1. CF$_3$/Pt(111): RPBE//rev-vdW-DF2 (remark: the same calculation in rev-vdW-DF2 missed its lab check) formation energy (against HF(g), CH4(g) and H2(g)) 2.91 eV